Calculated properties

formula & symmetry & system & theory & remark & (0/1−) charge transition level above the VBM [eV] & (0/1−) charge transition level below the CBM [eV] \\
\hline
rhombohedral Sb2Te3 & R-3m & B on Te's site, on the 6c site with 3 Sb neighbours at a mean 3.00 Å & r2SCAN+rVV10 with HSE06 band edges + a hydrogenic model with r2SCAN's band mass & an unsure finite-size correction; spin-orbit coupling matters here, and is left out; this method missed its lab check & 0.00 & 0.43 \\